Calculated properties

rhombohedral ScTiNi2Sn2 (R3m), (10-11) surface, terminated by half a layer of Ni, with Sn beneath; DFT-r2SCAN; work function 4.14 eV
monoclinic TaNi2Te3 (P2_1/m), (20-1) surface, Te-terminated, with Te, Ni, TaTe and Ni beneath; r2SCAN+rVV10; work function 4.85 eV
Sc2MgTi (P4/mmm), (001) surface, ending in Sc over Ti; DFT-r2SCAN; work function 3.17 eV
hexagonal LiSmGe (P-62m), (11-21) surface, Li-terminated, with Ge beneath; DFT-r2SCAN; work function 3.08 eV
In8IrO8 (Fm-3m), (331) surface, ending in O over half a plane of In, O, 2 O, half a plane of In and Ir; DFT-r2SCAN; work function 5.20 eV
quadruple perovskite SrCu3Fe4O12, (211) surface, O-terminated, with O beneath; DFT-r2SCAN; work function 6.39 eV
LaPdGa (Pnma), (100) surface, ending in Pd over Ga; DFT-r2SCAN; work function 3.80 eV
tetragonal Sr5In3 (I4/mcm), (112) surface, terminated by 2 Sr, with Sr beneath; DFT-r2SCAN; work function 2.40 eV
Hf3Zr2Fe2 (C2/m), (100) surface, ending in Hf over Zr; DFT-r2SCAN; work function 3.82 eV
tetragonal NiCu2Zn5 (I4/mmm), (101) surface, Zn-terminated, with Cu, Zn and Ni beneath; DFT-r2SCAN; work function 4.28 eV
monoclinic Pd5Ge (C2/m), (110) surface, Pd-terminated, with Pd and Ge beneath; DFT-r2SCAN; work function 4.98 eV
Zr4BN2 (Cmcm), (001) surface, ending in ZrB over Zr; DFT-r2SCAN; work function 2.85 eV
monoclinic PtRhTe4 (P2/m), (10-1) surface, Te-terminated, with Pt beneath; r2SCAN+rVV10; work function 5.18 eV
Mg2PtZn3 (R-3m), (01-12) surface, ending in half a plane of Zn over Mg; DFT-r2SCAN; work function 3.99 eV
Zr5GaSn3 (P63/mcm), (10-11) surface, ending in half a plane of Zr2Ga over Sn; DFT-r2SCAN; work function 3.78 eV
orthorhombic La2Mg4PtAg (Amm2), (001) surface, La-terminated, with 2 Mg and Pt beneath; DFT-r2SCAN; work function 2.64 eV
tetragonal SrMg9Al2 (I4_1/amd), (101) surface, terminated by 2 Mg, with 2 Mg and 3 Mg beneath; DFT-r2SCAN; work function 3.75 eV
tetragonal Zr2Ni2In (P4/mbm), (100) surface, Zr-terminated, with Ni beneath; DFT-r2SCAN; work function 3.68 eV
hexagonal Ti2PdC (P6_3/mmc), (0001) surface, Pd-terminated, with Ti beneath; DFT-r2SCAN; work function 4.04 eV
hexagonal Gd2CBr (P6_3/mmc), (0001) surface, Gd-terminated, with C beneath; DFT-r2SCAN; work function 3.60 eV
cubic FePd7 (Fm-3m), (110) surface, FePd3-terminated, with 4 Pd beneath; DFT-r2SCAN; work function 4.54 eV
orthorhombic Hg3Te2Se (Imm2), (011) surface, terminated by half a layer of Hg, with Te beneath; r2SCAN+rVV10; work function 5.24 eV
NbRu2Ir (P4/mmm), (100) surface, ending in RuIr over NbRu; DFT-r2SCAN; work function 4.67 eV
hexagonal Sc3As2Te (P6_3/mmc), (10-11) surface, terminated by Te (out of AsTe), with 2 Sc (out of 3 Sc), Sc, As (out of AsTe) and As beneath; DFT-r2SCAN; work function 3.56 eV